## RuIrO4 (Cmmm)
DFT (PBEsol) results
remark: without LO-TO splitting
top optical phonon: 722 cm-1

## Cd3HgSeTe3 (R3m), point defect P_Se, 1 out of 4
DFT-LDA results
lattice constant a: 8.914 Å
lattice constant c: 10.94 Å
mean distance from the doped site to its 4 nearest neighbours: 2.467 Å
change in volume per atom: -1.140 %

## ordered Ga0.625Al0.375N (P3m1), point defect Ge_Ga (site 2 of 5), 1 out of 15
DFT (PBE) results
remark: doubtful
substitution energy: 2.30 eV

## MnS (Fm-3m)
HSE06 hybrid DFT results
net moment: 2.35 μB/atom